[GGA-PBEsol] La₂SeSn, film with its surfaces parallel to the (010) planes, ≈12-Å-thick layer, indices in the ordered crystal's lattice basis: work function = 2.9 eV
[BLYP] silicon dioxide (SiO₂) [P1, triclinic], neutral missing O atom (site 7 of 8), Si-rich limit, 24-atom supercell (remark: doubtful: it includes the strain energy of another functional's geometry): defect formation energy = 0.9 eV
[HSEsol] W2SnTeS3Se2, sheet (remark: doubtful: this k-mesh is coarse for a metal): work function = 5.2 eV
[HSE] In₂MgO₆V [R3, rhombohedral], neutral vanadium on the Mg site, cell size N_atoms = 40: density of states within about 0.4 eV of the Fermi level = 0.057 states/eV per atom, spin polarisation near the Fermi level = 99.89 %, net spin moment of the cell = 7 μB, largest spin moment on one atom = 1.638 μB
[LDA] Co₂Fe₃Ni₅ [P3m1, trigonal], Cu at the Ni position (site 5 of 5), 20% Cu substitution: density of states within about 0.4 eV of the Fermi level = 1.403 states/eV per atom, spin polarisation near the Fermi level = -16.60 %, net spin moment of the cell = 10.92 μB, largest spin moment on one atom = 2.060 μB
[HISS] InSiTe₃, two-dimensional (2D) nanosheet: electron affinity = 4.2 eV
[GAM] Ni₂ScZr [Fm3̄m, cubic]: volume = 17 Å³/atom
[r²SCAN+D3(BJ)] AlAsGa₄P₄ [I4̄m2, tetragonal]: mean electron mass = 0.36 m_e